| Compound | System | Theory | Remark | Result |
|---|---|---|---|---|
| RuF5* → RuF4* + F* elementary reaction on Al-terminated RuAl ((100) facet) with an F precoverage of 11.2 per nm² | slab area 1.07 × 10⁻¹⁴ cm² per cell | harmonic transition-state theory on r2SCAN+rVV10//rev-vdW-DF2 | the same calculation in rev-vdW-DF2 missed its lab check on clean surfaces' barriers; the surface itself rearranges; the layer rearranges into a higher form than its reference, and a lower one may exist | lg(k_fwd/s⁻¹) at 200 °C 6.8; lg(k_fwd/s⁻¹) at 300 °C 7.9; lg(k_fwd/s⁻¹) at 400 °C 8.7; log10(k_rev/s⁻¹) at 300 °C, per site at unit coverages -4.0 |
| reaction Ru(C2H5)Cp(CO)2* → RuCp(CO)2* + C2H5* on Ru(10-11) | - | harmonic transition-state theory on r2SCAN+rVV10//rev-vdW-DF2 | the same calculation in rev-vdW-DF2 missed its lab check on barriers | lg(k_fwd/s⁻¹) at 200 °C 3.0; lg(k_fwd/s⁻¹) at 300 °C 5.0; lg(k_fwd/s⁻¹) at 400 °C 6.4; log10(k_rev/s⁻¹) at 300 °C, per site at unit coverages -8.1 |
| reaction Rh(hfac)(CO)* → Rh(hfac)* + CO* on Rh(100) | hfac: hexafluoroacetylacetonate | harmonic transition-state theory on optB88-vdW//rev-vdW-DF2 | the same calculation in rev-vdW-DF2 missed its lab check on barriers | lg(k_fwd/s⁻¹) at 200 °C 8.1; lg(k_fwd/s⁻¹) at 300 °C 8.9; lg(k_fwd/s⁻¹) at 400 °C 9.5 |
| MoBr4(ads) → MoBr3(ads) + Br(ads) on Mo(110) at a Si precoverage of 10.7 nm⁻² | slab area 1.12 × 10⁻¹⁴ cm² per cell | harmonic transition-state theory on RPBE//rev-vdW-DF2 | no saddle was found on the path; may be too fast, as any rise to the separated fragments isn't counted | lg(k_fwd/s⁻¹) at 200 °C 11.6; lg(k_fwd/s⁻¹) at 300 °C 11.9; lg(k_fwd/s⁻¹) at 400 °C 12.1; log10 of the reactive sticking probability at 300 °C 0.0 |
| dissociation of adsorbed HI into adsorbed H and I on Ir(111) with 2.9 preadsorbed CH2CHCH2 per nm² | slab area 1.03 × 10⁻¹⁴ cm² per cell | harmonic transition-state theory on optB88-vdW//rev-vdW-DF2 | the same calculation in rev-vdW-DF2 missed its lab check on clean surfaces' barriers; an adsorbed state may be short-lived; no saddle, as the path falls straight to the products | lg(k_fwd/s⁻¹) at 200 °C 12.2; lg(k_fwd/s⁻¹) at 300 °C 12.4; lg(k_fwd/s⁻¹) at 400 °C 12.5 |